{"formula": "AgPu2F8", "sg": "No. 12", "xc": "DFT-r2SCAN", "nearest neighbours (Pu–F) [Å]": 2.24, "nearest neighbours (F–F) [Å]": 2.34, "nearest neighbours (Ag–F) [Å]": 2.43}